Simulation summary

* amorphous InGaZnO4 generated with a cooling rate of 3 K/ps, O atom (bonded to 2 In, 1 Ga and 1 Zn; to 2 In and 2 Zn without the defect; 2.67 Å from the defect) at interstitial H (charge -1; as H on metal; nearest metals In at 1.9 Å, Zn at 1.9 Å, Zn at 2.5 Å, In at 3.2 Å and In at 3.3 Å): HSE06 on r²SCAN geometries (remark: such values missed their lab check; a learned potential made the glass; usually not the lowest form at this charge; includes a lasting rearrangement of the glass; the sign means little, as η is near 1) ¹⁷O quadrupole coupling C_Q (eQV_zz/h) -1.20 MHz